Formula & Case & Theory & Remark & Stable charge with the Fermi level at the VBM of 4H-SiC [e] & Stable charge with the Fermi level at the CBM of 4H-SiC [e] \\
\hline
substitutional C on the Si site near the SiO2/4H-SiC(11-20) interface & 4H-SiC region, 2.3 Å from interface no. 1, 4 C in the site's first coordination shell & HISS & one site in one model; shallow levels aren't counted & 1 & 0.00 \\
interstitial O near the interface of Al2O3 on 4H-SiC(0001) & 0.4 Å into the amorphous Al2O3 from interface 2, the C face, (000-1), of 4H-SiC against Al2O3, bonded to 3 Si at charge +2, bonded to 2 Al + 1 C at charge -2 & HISS & one site in one model; shallow levels aren't counted; includes a wider rearrangement of the stack; the defect moves or rebonds away from this site; its depth differs with its charge & 2 & -2 \\